DFT results

## hexagonal Pr₃WO₆(BO₃) [P6₃], neutral W vacancy (Vac_{W}), under tungsten-rich conditions
r2SCAN meta-GGA results
defect formation enthalpy ΔH_f: 14.2 eV

## 4H-silicon carbide, pair made of vanadium at the Si position and a native C interstitial
HSE06 hybrid DFT results
complex binding energy for (V_{Si}–Cᵢ)••• from V_{Si}• + Cᵢ•• (energy cost of separating the pair): 0.94 eV
complex binding energy for (V_{Si}–Cᵢ)•• from V_{Si}• + Cᵢ• (energy cost of separating the pair): 1.60 eV
complex binding energy for (V_{Si}–Cᵢ)• from V_{Si}× + Cᵢ• (energy cost of separating the pair): 1.84 eV
complex binding energy for (V_{Si}–Cᵢ)× from V_{Si}× + Cᵢ× (energy cost of separating the pair): 2.17 eV
complex binding energy for (V_{Si}–Cᵢ)′ from V_{Si}′ + Cᵢ× (energy cost of separating the pair): 2.13 eV

## (001)-oriented monoclinic La₃AlCrS₇ surface [P2₁], S termination above S and La
r2SCAN meta-GGA results
Δz of surface S (positive away from the slab center): -0.18 angstrom

## wurtzite gallium(III) nitride [P6₃mc], pair made of F at the N position and Zn at the Ga position (F_{N}–Zn_{Ga})
HSE06 hybrid DFT results
ε(−/+) − E_v: 3.15 eV
E_c − ε(−/+): 0.04 eV

## (100)-oriented monoclinic Y₂PdAu surface [P2₁/m], 2 Y termination above PdAu
r2SCAN meta-GGA results
Δz of surface Y (positive away from the slab center): -0.11 angstrom

## SrAg2V4O12 [P4/nbm], neutral Sr vacancy, Sr-rich
r2SCAN meta-GGA results
formation energy of the unrelaxed defect: 10.98 eV

## triclinic GeV₂O₆ [P1̄]
r2SCAN meta-GGA results
minimum vanadium–oxygen bond distance d_min: 1.83 angstrom
minimum germanium–oxygen bond distance d_min: 1.88 angstrom

## (100)-oriented monoclinic LaGaTiO₅ surface [C2/c], O termination above O and LaGaTiO, from the bulk band edges
HSE06 hybrid DFT results
CBM depth below vacuum: 2.7 eV